MS0 run on monoclinic vanadium hafnium oxide V₂Hf₂O₇ (C2/m) finished: m_e* = 1.32 m₀
HSE06+D3(BJ) run on orthorhombic C₈O₄Se₂ (Pca2₁), using the C₈O₄S₂ cell parameters finished: m_e* = 2.38 m₀
r2SCAN+rVV10 run on rhombohedral C₄Cl₃CoO₄Si (R3), +1.5% uniaxial strain parallel to [112̄0] finished: m_e* = 6.79 m₀
r2SCAN run on ilmenite-type zinc metagermanate (R3̄), +4.5% [11̄00]/[0001] shear strain finished: m_e* = 0.25 m₀